First-principles data

* atomic H adsorbed on Mo(110) precovered with 1.1 PhMe per nm², 1.75 nm² cell: rev-vdW-DF2 net Bader charge of the adsorbate -0.47 e, Δφ on adsorption 0.00 eV, highest harmonic wavenumber of the adsorbate 1131 1/cm